{"compound": "monoclinic Au6Rb4Cs2SbAs3", "space_group": "Pm", "method": "r²SCAN", "remark": "doubtful: it includes the strain energy of another functional's geometry", "ΔH_mix relative to CsRb2Au3Sb2 (R-3m) and CsRb2Au3As2 (R-3m) [meV atom⁻¹]": 2.269}